First-principles data

Task: estimate the HSE06-D3//r²SCAN+rVV10 result for CoCp2 adsorbed on fluorinated bixbyite Y2O3(111), with 3.1 bridging F per nm² (coverage 0.52 per nm², intact) (remark: not checked against measurements).
Answer: adsorption energy (negative if bound) -1.41 eV

Q: What does vdW-DF2 give for Co(C5H5)(CO)2 adsorbed on the clean Ta(110) surface (undissociated, 0.81 molecules/nm²) (remark: the same calculation in r2SCAN+rVV10 missed its lab check)?
A: The adsorption energy (negative if bound) is -3.87 eV.

Q: What does RPBE-D3//r²SCAN+rVV10 give for bare m-HfO2(-111) with adsorbed SiH3Cl (undissociated, 0.76 molecules/nm²) (remark: not checked against measurements; partly dissociated, with a bond stretched by over 18%; at best metastable, as a reacted form is lower in r2SCAN+rVV10)?
A: The adsorption energy (negative if bound) is -1.04 eV.

Q: What does rev-vdW-DF2 give for Si2Cl6 adsorbed on the Ni/Si-terminated (111) surface of NiSi at an acetylacetonate precoverage of 1.9 nm⁻² (1.54 nm² cell, acac: acetylacetonate) (remark: this method missed its lab check on clean surfaces)?
A: The adsorption energy (negative if bound) is -0.63 eV.

Task: estimate the r²SCAN+rVV10//rev-vdW-DF2 result for CH3(ads) on Ru(0001) at a preadsorbed DMBD coverage of 1.3 nm⁻² (1.59 nm² cell, dmbd: 2,3-dimethylbutadiene) (remark: the same calculation in rev-vdW-DF2 missed its lab check on clean surfaces).
Answer: adsorption energy (negative if bound) -2.30 eV

Q: What does optB88-vdW//rev-vdW-DF2 give for HfF4 on the Hf/N-terminated (100) surface of HfN (remark: the same calculation in rev-vdW-DF2 missed its lab check)?
A: The adsorption energy (negative if bound) is -3.47 eV and the formation energy (against Hf(s), HF(g) and H2(g)) is -10.19 eV.

Q: What does RPBE-D3//r²SCAN+rVV10 give for Pt(MeCp)Me3 adsorbed on GaN(0001), with OH on three in four of the top Ga atoms and H2O on the rest (coverage 0.95 per nm², intact) (remark: not checked against measurements; the slab has an unscreened polarization field; the surface is metastable, as it has a lower form)?
A: The adsorption energy (negative if bound) is -0.60 eV.

Q: What does RPBE//rev-vdW-DF2 give for AlI3(ads) on Ni2Al3(10-11) with Al termination (remark: the same calculation in rev-vdW-DF2 missed its lab check; some starts fell apart, so it may be short-lived)?
A: The adsorption energy (negative if bound) is -1.97 eV and the formation energy (against Al(s), HI(g) and H2(g)) is -4.65 eV.

Q: What does optB88-vdW//rev-vdW-DF2 give for CH3N(CH3)CH2C(CH3)O adsorbed on Ni-terminated δ-Ni2Si(100) (axes b < a < c) precovered with 15.3 Si per nm² (1.05 nm² cell) (remark: the same calculation in rev-vdW-DF2 missed its lab check on clean surfaces; the surface itself rearranges)?
A: The adsorption energy (negative if bound) is -2.50 eV and the change in adsorption energy from the clean surface (positive if weaker) is -0.45 eV.

Q: What does r²SCAN+rVV10 give for SiMe3Cl adsorbed on α-cristobalite SiO2(101) with 4.9 OCH3 per nm² (undissociated, 0.61 molecules/nm²) (remark: not checked against measurements; distant slab atoms move, so it may depend on the cell's size)?
A: The adsorption energy (negative if bound) is -0.40 eV.

Task: estimate the rev-vdW-DF2//r²SCAN+rVV10 result for O2 adsorbed on hydroxylated monoclinic ZrO2(-111), with 2.3 terminal OH, 2.3 bridging OH and 2.3 H2O per nm² (coverage 0.75 per nm², intact) (remark: not checked against measurements).
Answer: adsorption energy (negative if bound) -0.16 eV

Task: estimate the HSE06-D3//r²SCAN+rVV10 result for pyridine adsorbed on β-Si3N4(0001) with 6.0 Si-H and 6.0 NH per nm² (undissociated, 0.67 molecules/nm²) (remark: not checked against measurements).
Answer: adsorption energy (negative if bound) -0.58 eV